amorphous HfO$_2$ film surface with an areal OH density of 6.7/nm², reaction O-H* + BCl3 → O-BCl2* + HCl, 1.19 nm² cell by r2SCAN+rVV10 (remark: one patch of a glass that a learned potential made) -> length of the new B-O bond in the product 1.29 Å
α-cristobalite SiO2(101) with 4.9 single silanols per nm², reaction O-BCl2* + H2O → O-BCl(OH)* + HCl (co-reactant's ligand exchange; following O-H* + BCl3 → O-BCl2* + HCl; the grafted B is bonded to one O of the surface), 1.63 nm² cell by r2SCAN+rVV10 -> B-O bond length of the newly formed bond in the product 1.35 Å, H-O bond length of the newly formed bond in the product 0.96 Å